Computed values

stannite-type Cu2HgGeTe4
functional: r2SCAN+rVV10
compression modulus: 55 GPa